Simulation summary

* hexagonal IrGe (P63mc): optB88-vdW density of states within about 0.2 eV of the Fermi level 0.578 states/eV per atom, mean Fermi velocity 5.399 10⁵ m/s, energy relative to the Pnma structure 480.1 meV/atom
* trigonal BaPbAu2As2 (P-3m1): AM05 density of states within about 0.2 eV of the Fermi level 0.119 states/eV per atom
* tetragonal CuGeOS (P4/nmm): HSE06 density of states within about 0.2 eV of the Fermi level 0.234 states/eV per atom
* epsilon-Au3In, biaxially strained by +1.5% in the (001) plane: SOGGA density of states within about 0.2 eV of the Fermi level 0.323 states/eV per atom, mean in-plane stress, positive in tension 1.856 GPa
* cubic BaVS3 (Pm-3m): r2SCAN density of states within about 0.2 eV of the Fermi level 0.705 states/eV per atom, spin polarisation near the Fermi level 89.52 %, largest spin moment on one atom 1.212 μB
* monoclinic Sr2FeNbO6 (C2/m): PBEsol (remark: not the ground state) density of states within about 0.2 eV of the Fermi level 0.173 states/eV per atom, spin polarisation near the Fermi level 16.52 %, largest spin moment on one atom 3.840 μB
* β-MoB, uniaxially strained by +1.6% along [010]: PBEsol (remark: doubtful: the k-mesh, or the interpolation on it, may be too coarse) density of states within about 0.2 eV of the Fermi level 0.471 states/eV per atom, mean Fermi velocity 5.691 10⁵ m/s
* orthorhombic MgHfPt4Ga2 (Amm2): r2SCAN density of states within about 0.2 eV of the Fermi level 0.288 states/eV per atom
* VHfTaS6 (R3): v2-sregTM density of states within about 0.2 eV of the Fermi level 0.442 states/eV per atom, spin polarisation near the Fermi level 91.54 %, largest spin moment on one atom 1.568 μB
* tetragonal FePt2Ni (P4/mmm), [110], [001] shear strain component = +4.5%: HSE06 (remark: doubtful: the cells may be in different spin or electronic states, so their differences needn't come from the stated change) density of states within about 0.2 eV of the Fermi level 0.338 states/eV per atom, spin polarisation near the Fermi level -36.99 %, largest spin moment on one atom 3.722 μB
* Co2Ag2Ir3 (Cm), +1.6% biaxial strain in the (001) plane: r2SCAN density of states within about 0.2 eV of the Fermi level 0.776 states/eV per atom, spin polarisation near the Fermi level -35.50 %, largest spin moment on one atom 2.166 μB
* monoclinic BaBiO3 (C2/m), uniaxially strained by -3% along [001]: PBEsol density of states within about 0.2 eV of the Fermi level 0.063 states/eV per atom, energy relative to the unstrained cell 6.959 meV/atom, uniaxial stress, positive in tension -4.460 GPa